DFT results

Na6PtGe2 in R-3m
functional: DFT (r2SCAN)
L* (CIELAB colour): 65
colour parameter a*: -2
CIELAB b*: 1
C* value in CIELAB color space: 2

HfPd2Pt in I4/mmm
functional: DFT (r2SCAN)
Fermi-level density of states: 0.33 per eV per atom

TaW2Cr in F-43m
functional: DFT (r2SCAN)
calculated bandgap energy: 0.00 eV

Hf2Cu2Al in P4/mbm
functional: DFT (r2SCAN)
interband ε_2 at 3 eV: 12
interband ε_2 at 5 eV: 7.7

Sr2Pt in C2/m
functional: r2SCAN+rVV10
total DOS at the Fermi energy calculated with SOC: 0.45 per eV per atom

Ag3MnCr2Se6 in C2/m
functional: DFT (r2SCAN)
elastic tensor component C11: 117 GPa
elastic tensor component C12: 48.6 GPa
elastic tensor component C13: 57.6 GPa
elastic tensor component C22: 117 GPa
elastic tensor component C23: 60.1 GPa
elastic tensor component C33: 101 GPa

MgFeRh2C in P4/mmm
functional: DFT (r2SCAN)
nearest-neighbour Fe–C distance: 1.92 Å
nearest-neighbour Rh–C distance: 2.03 Å
nearest-neighbour Mg–Rh distance: 2.80 Å

Sr2CaPt in Pnma
functional: DFT (r2SCAN)
heat of formation: -0.57 eV atom⁻¹

VCrIr6 in P-6m2
functional: DFT (r2SCAN)
elastic tensor component C11: 613 GPa
elastic tensor component C12: 186 GPa
elastic tensor component C13: 177 GPa
elastic tensor component C33: 647 GPa
elastic tensor component C44: 155 GPa

VFe2Rh in P4/mmm
functional: DFT (r2SCAN)
relative change in magnetic moment per unit volumetric strain, (dM/M)/(dV/V): 1.09
bulk modulus under hydrostatic loading: 179 GPa

Pb6Sb2O13 in Imm2
functional: DFT (r2SCAN)
electron band mass: 0.40 m_e

ScIrGe in P-62m
functional: DFT (r2SCAN)
mean imaginary part of the interband dielectric function from 800 to 2500 nm: 19

Cu6TiTaS8 in P-4m2
functional: DFT (r2SCAN)
ε_1 at 633 nm: 7.0
imaginary dielectric function ε_2(633 nm): 0.90

In2GaBi in P4/mmm
functional: r2SCAN+rVV10
total DOS at the Fermi energy calculated with SOC: 0.42 per eV per atom

CsCuZnS2 in Cmme
functional: hybrid DFT (HSE06)
calculated bandgap energy: 3.19 eV

Ba2Ag(PO4)2 in C2/m
functional: DFT (r2SCAN)
avg. Bader vol. (Ag): 20.2 Å^3
avg. Bader vol. (Ba): 24.8 Å^3
avg. Bader vol. (P): 2.9 Å^3
avg. Bader vol. (O): 16.3 Å^3

HfCo3B2 in P6/mmm
functional: DFT (r2SCAN)
elastic tensor component C11: 511 GPa
elastic tensor component C12: 122 GPa
elastic tensor component C13: 178 GPa
elastic tensor component C33: 480 GPa
elastic tensor component C44: 176 GPa

Hf2Pd in I4/mmm
functional: DFT (r2SCAN)
wavelength at the reflectance minimum: 420 nm
reflectance at the dip: 52 %

BaHf4(PO4)6 in R-3
functional: r2SCAN shifted to the HSE06 gap
long-wavelength index of refraction: 1.65
electronic contribution to the dielectric constant: 2.72
real part of the complex refractive index at 589 nm: 1.67
long-wavelength Δn: 0.020
589 nm birefringence: 0.021
reciprocal dispersive power: 59

NiCoCl4 in P2/m
functional: hybrid DFT (HSE06)
size of the largest magnetic moment inside any cobalt atomic sphere: 2.68 Bohr magnetons
size of the largest magnetic moment inside any nickel atomic sphere: 1.68 Bohr magnetons
size of the largest magnetic moment inside any chlorine atomic sphere: 0.13 Bohr magnetons

Mg4PtBi in C2/c
functional: DFT (r2SCAN)
interband ε_2 at 3 eV: 13
interband ε_2 at 5 eV: 4.2

Sc4SiAsTe2 in P2/m
functional: DFT (r2SCAN)
3d-projected electron count per Sc site in the occupied bands: 1.8
band center ε_3d − E_F of occupied Sc states: -2.70 eV
3p-projected electron count per Si site in the occupied bands: 3.4
band center ε_3p − E_F of occupied Si states: -2.10 eV
4s-projected electron count per As site in the occupied bands: 1.6
band center ε_4s − E_F of occupied As states: -11.38 eV

Zr5SnP2 in I4/mcm
functional: DFT (r2SCAN)
Fermi-level density of states: 0.80 per eV per atom

CaIrPtAl2 in P4/nmm
functional: DFT (r2SCAN)
Ca-site V_zz: -0.09 ×10²¹ V/m²
EFG asymmetry parameter η at the Ca site: 0.00
Ca quadrupolar coupling constant C_Q (absolute value): 0.086 MHz
Ca NQR frequency ν_NQR (highest line): 0.018 MHz